{"compound": "RuCo4Al5", "space_group": "P4/mmm, #123", "method": "PET-OMat-S (machine-learned potential)", "elastic modulus C44 [GPa]": 131.2, "Poisson's ratio (Hill)": 0.254, "longitudinal sound velocity v_l (polycrystalline) [km s⁻¹]": 6.987, "transverse acoustic velocity v_T in polycrystalline form [km s⁻¹]": 4.015, "θ_D from elastic constants [K]": 579.5}
{"compound": "Sr2VInAl2S8", "space_group": "P-42m, #111", "method": "r2SCAN", "elastic modulus C44 [GPa]": 14.39, "largest local spin magnetic moment μ_spin [Bohr magnetons]": 1.805, "Poisson's ratio (Hill)": 0.277, "longitudinal sound velocity v_l (polycrystalline) [km s⁻¹]": 4.511, "transverse acoustic velocity v_T in polycrystalline form [km s⁻¹]": 2.506, "θ_D from elastic constants [K]": 284.7}
{"compound": "CaIn2As2", "space_group": "P6_3/mmc, #194", "method": "PET-OMat-S (machine-learned potential)", "elastic modulus C44 [GPa]": 23.80, "Poisson's ratio (Hill)": 0.249, "longitudinal sound velocity v_l (polycrystalline) [km s⁻¹]": 3.983, "transverse acoustic velocity v_T in polycrystalline form [km s⁻¹]": 2.302, "θ_D from elastic constants [K]": 251.6}
{"compound": "Cd4STe3", "space_group": "R3m, #160", "method": "Stillinger-Weber (force field)", "elastic modulus C44 [GPa]": 21.18, "Poisson's ratio (Hill)": 0.287, "longitudinal sound velocity v_l (polycrystalline) [km s⁻¹]": 3.688, "transverse acoustic velocity v_T in polycrystalline form [km s⁻¹]": 2.014, "θ_D from elastic constants [K]": 211.7}